Computed values

Task: estimate the PBEsol on HSE06 geometries result for the complex formed by Al at the Si position and a vacancy on the C sublattice in zincblende carborundum (3C polytype, charge 0, spin 1/2, about Cs symmetry, nucleus: Si with 4 C at 1.88 to 1.90 Å, 3.04 Å from the atom with the most spin) (remark: another electronic state than HSE06's; the isotropic part lacks core polarization).
Answer: ²⁹Si a_iso -1.99 MHz and ²⁹Si dipolar hyperfine coupling T (A∥ = a_iso + 2T) -0.94 MHz

Q: What does r2SCAN on HSE06 geometries give for Au on Si's site next to interstitial Li in diamond cubic Si [Fd-3m] (charge +1, spin 3/2, about C3v symmetry, nucleus: Si with 4 Si at 2.36 Å, 5.96 Å from the atom with the most spin, mean of 6 alike) (remark: the ground state is unsure; the isotropic part lacks core polarization)?
A: The ²⁹Si a_iso is -7.07 MHz and the ²⁹Si dipolar hyperfine coupling T (A∥ = a_iso + 2T) is -1.55 MHz.